Ga4TeSeS2, antimony at the selenium position in a sheet, 1 in 4; AM05; total spin moment per cell: 1 μ_B; highest spin moment of any atom: 0.397 μ_B
LaGa3Al (space group I4mm); HSE06 (remark: doubtful: it includes the strain energy of another functional's geometry); formation energy: -0.52 eV atom⁻¹
Sn2Si3Ge2C (space group Pm); r2SCAN; formation energy: 0.32 eV atom⁻¹
Ag2ZnIn (space group I4/mmm), (100) face, 4.1 Å film; GAM (remark: doubtful); density of electronic states g(E) within roughly 0.2 eV on either side of the Fermi level: 0.449 states/eV per atom